Task: estimate the DFT-HSE06 result for orthorhombic TaNb2Cr2Mo [#65] (biaxial ε∥ = -1.2%, (010) plane).
Answer: calculated electronic band gap 0.00 eV